According to ωB97M-V//ωB97X-D3(BJ), the reactant complex of the gas-phase reaction Hf(CH3O)3Cp + Si(OH)2(OSiH3)2 → Hf(OSi(OH)(OSiH3)2)(CH3O)3 + CpH (singlet; second reactant: a molecular model of a geminal silanol; surface modeled: silica) (remark: not checked against measurements) has a ΔH_298 with respect to the isolated reactants of -68.3 kJ mol⁻¹.
At the PBE0-D3(BJ)//ωB97X-D3(BJ) level, the product-side complex in the gas-phase protolytic ligand exchange Pt(CH2CHCH2)2 + HCOOH → Pt(CH2CHCH2)(HCOO) + CH3CHCH2 (singlet spin state) (remark: not checked against measurements) shows a ΔH_298 with respect to the isolated reactants of -56.6 kJ mol⁻¹.
According to PW6B95-D3(BJ)//ωB97X-D3(BJ), the Al(CH3)3···cyclo[OSiH2OSiH2OSiH2OSiH2] reactant complex leading to Al(OSiH2OSiH2OSiH2OSiH2CH3)(CH3)2 in the gas phase (singlet; second reactant: a molecular model of a siloxane ring of four Si; surface modeled: silica) (remark: not checked against measurements) has a ΔH_298 with respect to the isolated reactants of -63.4 kJ mol⁻¹.
At the PW6B95-D3(BJ)//ωB97X-D3(BJ) level, the reactant complex of the gas-phase ligand exchange Mo(CH2CHCH2)Cp(CO)2 + AlCl3 → Mo(CH2CHCH2)Cl(CO)2 + AlCpCl2 (singlet spin state) (remark: not checked against measurements) shows a ΔH_298 with respect to the isolated reactants of -105.5 kJ mol⁻¹.
According to PBE0-D3(BJ)//ωB97X-D3(BJ), the pre-reaction complex of the gas-phase ligand exchange RhF6 + BH3 → RhHF5 + BH2F (quartet electronic state) (remark: not checked against measurements) has a ΔH_298 with respect to the isolated reactants of -208.2 kJ mol⁻¹.
According to ωB97M-V//ωB97X-D3(BJ), the reactant complex of the gas-phase reaction Ru(C2H5)Cp(CO) + Si(OH)(OSiH3)3 → RuH(OSi(OSiH3)3)(C2H5)Cp(CO) (singlet; second reactant: a molecular model of a lone silanol; surface modeled: silica) (remark: not checked against measurements) has a ΔH_298 with respect to the isolated reactants of -46.1 kJ mol⁻¹.
At the PBE0-D3(BJ)//ωB97X-D3(BJ) level, the reactant complex of the gas-phase protolysis MnCp2 + N2H4 → Mn(NH2NH)Cp + CpH (sextet) (remark: not checked against measurements; a ground state's spin is unsure) shows a ΔH_298 with respect to the isolated reactants of -46.2 kJ mol⁻¹.
According to PW6B95-D3(BJ)//ωB97X-D3(BJ), the reactant complex of the gas-phase oxidative addition Ir(acac)(CO) + HCl → IrH(acac)Cl(CO) (singlet; acac: acetylacetonate) (remark: not checked against measurements) has a ΔH_298 with respect to the isolated reactants of -96.6 kJ mol⁻¹.
According to PBE0-D3(BJ)//ωB97X-D3(BJ), the reactant complex of the gas-phase abstraction RhCl(CO)2 + CH3 → Rh(CO)2 + CH3Cl (doublet) (remark: not checked against measurements) has a ΔH_298 with respect to the isolated reactants of -104.7 kJ mol⁻¹.
According to PW6B95-D3(BJ)//ωB97X-D3(BJ), the product complex for Si(OCH3)3(CH2CH2CH3) + Si(O)(OSiH3)3 → Si(OCH3)3(CH2CH2CH2) + Si(OH)(OSiH3)3 in the gas phase (doublet; second reactant: a molecular model of a non-bridging oxygen, which is an Si-O radical; surface modeled: silica) (remark: not checked against measurements) has a ΔH_298 with respect to the isolated reactants of -134.3 kJ mol⁻¹.
According to ωB97M-V//ωB97X-D3(BJ), an intermediate in the gas-phase formation of AlH(C2H5)(CH3) and Al(C2H5)2(CH3) from AlH(CH3)2 and Al(C2H5)3 via ligand exchange (singlet state, old and new bonds both present) (remark: not checked against measurements) has a ΔH_298 with respect to the isolated reactants of -90.0 kJ mol⁻¹.
According to r2SCAN-D4//ωB97X-D3(BJ), the pre-reaction complex of the gas-phase ligand exchange SiCl(CH3)3 + BH3 → SiHCl(CH3)2 + BH2CH3 (singlet spin state) (remark: not checked against measurements) has a ΔH_298 with respect to the isolated reactants of -30.9 kJ mol⁻¹.
According to ωB97M-V//ωB97X-D3(BJ), an intermediate of the gas-phase reaction Hf(CH3O)3Cp + Si(NH2)4 → Hf(CH3O)3(NH2) + Si(NH2)3(cyclo[CHCHCHCHCH]) (singlet, with both the old and the new bonds; second reactant: a molecular model of an amino group; surface modeled: silicon nitride) (remark: not checked against measurements) has a ΔH_298 with respect to the isolated reactants of 62.6 kJ mol⁻¹.
According to r2SCAN-D4//ωB97X-D3(BJ), the pre-reactive complex for the oxidative addition reaction RhCl(PF3) + SiH2Cl2 → RhH(SiHCl2)Cl(PF3) in the gas phase (multiplicity = 3) (remark: not checked against measurements) has a ΔH_298 with respect to the isolated reactants of -51.2 kJ mol⁻¹.
At the r2SCAN-D4//ωB97X-D3(BJ) level, the pre-reactive complex for the oxidative addition reaction Ni(CO)3 + H2O → NiH(OH)(CO)3 in the gas phase (singlet spin state) (remark: not checked against measurements) shows a ΔH_298 with respect to the isolated reactants of -34.9 kJ mol⁻¹.
According to r2SCAN-D4//ωB97X-D3(BJ), an intermediate in the gas-phase formation of NbHI4 and Al(CH3)2I from NbI5 and AlH(CH3)2 via ligand exchange (singlet state, old and new bonds both present) (remark: not checked against measurements) has a ΔH_298 with respect to the isolated reactants of -128.8 kJ mol⁻¹.
According to PBE0-D3(BJ)//ωB97X-D3(BJ), the post-reaction complex of the ligand exchange TiBr4 + Al(CH3)3 → Ti(CH3)Br3 + Al(CH3)2Br in the gas phase (singlet spin state) (remark: not checked against measurements) has a ΔH_298 with respect to the isolated reactants of -71.7 kJ mol⁻¹.
According to PW6B95-D3(BJ)//ωB97X-D3(BJ), the reactant complex of the gas-phase ligand exchange PtF6 + AlH(CH3)2 → PtHF5 + Al(CH3)2F (triplet) (remark: not checked against measurements; strong spin-orbit coupling is left out) has a ΔH_298 with respect to the isolated reactants of -506.3 kJ mol⁻¹.
According to PBE0-D3(BJ)//ωB97X-D3(BJ), the reactant complex of the gas-phase reaction Si(CH3)3(N(CH3)2) + cyclo[OSiH2OSiH2OSiH2OSiH2] → Si(CH3)3(OSiH2OSiH2OSiH2OSiH2N(CH3)2) (singlet; second reactant: a molecular model of a siloxane ring of four Si; surface modeled: silica) (remark: not checked against measurements) has a ΔH_298 with respect to the isolated reactants of -20.0 kJ mol⁻¹.
At the PW6B95-D3(BJ)//ωB97X-D3(BJ) (ωB97X-V for some structures) level, an intermediate in the gas-phase formation of WO(CH3)F3 and Al(CH3)2F from WOF4 and Al(CH3)3 via ligand exchange (singlet state, old and new bonds both present) (remark: not checked against measurements) shows a ΔH_298 with respect to the isolated reactants of -73.2 kJ mol⁻¹.
At the r2SCAN-D4//ωB97X-D3(BJ) level, the product-side complex in the gas-phase protolytic ligand exchange Co(CH2CHCH2)(CO)3 + CH3OH → Co(CH3O)(CO)3 + CH3CHCH2 (singlet spin state) (remark: not checked against measurements) shows a ΔH_298 with respect to the isolated reactants of 20.5 kJ mol⁻¹.
At the PBE0-D3(BJ)//ωB97X-D3(BJ) level, the reactant complex of the gas-phase protolysis Ir(acac)3 + HCl → Ir(acac)2Cl + Hacac (singlet; Hacac: acetylacetone (enol), acac: acetylacetonate) (remark: not checked against measurements) shows a ΔH_298 with respect to the isolated reactants of -36.5 kJ mol⁻¹.
According to PW6B95-D3(BJ)//ωB97X-D3(BJ), the post-reaction complex of the ligand exchange BBr3 + AlCl3 → BBr2Cl + AlBrCl2 in the gas phase (singlet spin state) (remark: not checked against measurements) has a ΔH_298 with respect to the isolated reactants of -46.0 kJ mol⁻¹.
At the ωB97M-V//ωB97X-D3(BJ) level, the product complex of the gas-phase reaction Hf(CH3O)(MeCp)2(CH3) + Si(NH2)4 → Hf(NHSi(NH2)3)(MeCp)2(CH3) + CH3OH (singlet; second reactant: a molecular model of an amino group; surface modeled: silicon nitride) (remark: not checked against measurements) shows a ΔH_298 with respect to the isolated reactants of 20.6 kJ mol⁻¹.